Simulation summary

r2SCAN+rVV10 run on 3.12 cat.% Y + 3.12 cat.% Sc co-doped tetragonal Hf₀.₅Zr₀.₅O₂ (P42/nmc) with compensating O vacancies on 1.56% of O sites, stress-free, one quasi-random Hf15Zr15YScO63 cell (remark: not checked against measurements) finished: Hill bulk modulus = 193 GPa, Hill shear modulus = 65 GPa
r²SCAN run on wurtzite-structure GaN containing 12.5 at.% zinc and 12.5 at.% silicon relative to total cations, stress-free, one quasi-random Ga36Zn6Si6N48 cell, lowest unconstrained path found for polarization reversal in 48 formula units (remark: not checked against measurements) finished: switching barrier = 97.3 meV per formula unit
RPBE//rev-vdW-DF2 run on the reaction MoO2(acac)2* + O* → MoO2(CH3C(O)CHC(CH2)O)(acac)* + OH* on Mo(321), acac: acetylacetonate (remark: the barrier may be far too high, as the path may not begin at the reactant's lowest pose) finished: activation barrier from the separately adsorbed reactants = 1.92 eV
r2SCAN-D4//ωB97X-D3(BJ) run on gaseous HfCpCl⁻, doublet, anion of: chloro(cyclopentadienyl)hafnium finished: electronic energy of the quartet relative to the doublet = 0.10 eV
r²SCAN run on amorphous InGaZnO₄, Zn atom (bonded to 4 O; 3.00 Å from the defect) at an O vacancy holding one H (charge +1; as H on metal; the missing O was bonded to 3 In and 1 Zn; nearest metals Zn at 2.1 Å, In at 2.1 Å, In at 2.6 Å, In at 2.8 Å and Ga at 3.0 Å) (remark: such values missed their lab check; a learned potential made the glass; the structure isn't a minimum in HSE06) finished: quadrupole coupling C_Q of ⁶⁷Zn = -20.3 MHz, field-gradient asymmetry η = 0.79
r2SCAN+rVV10 run on isolated slab with 2 metal-atom layers built from bulk P42/nmc HfO₂ in the (101) orientation, indexed on a 3.6 × 3.6 × 5.2 Å cell, with 4 H2O taken up on each face per 45 Å² cell (remark: not checked against measurements; it may have no barrier to the lower form; sensitive to the arrangement of H; only metastable; the k-mesh can miss a band edge) finished: electron affinity (from the bulk band edge, mean of both faces) = 0.70 eV
HSE06 run on O interstitial in an amorphous In-Ga mixed oxide (In:Ga = 1:1 by moles of metal), at a site where it rests at charge 0 as a peroxide ion, with O bonded to Ga at 1.96 Å, Ga at 2.01 Å, and O bonded to Ga at 1.89 Å, Fermi level at the conduction band minimum, against ½O2 (remark: a learned potential made the glass; not checked against measurements, and a related check on crystals missed; one site in one model) finished: formation energy (charge 0) = 1.12 eV, formation energy (charge -2) = -0.72 eV
DD-PBE0 on HSE06 geometries run on tetragonal strontium titanium oxide, point defect Cu_Ti, charge -1, spin 1, about C1 symmetry, nucleus: Ti with 6 O at 1.87 to 2.04 Å, 3.85 Å from the atom with the most spin, mean of 3 alike (remark: hardly checked against measurements for such a metal; some of the distortion may be the host's own) finished: isotropic ⁴⁷Ti hyperfine coupling a = -5.08 MHz, axial ⁴⁷Ti hyperfine coupling b (A∥ = a + 2b) = -0.77 MHz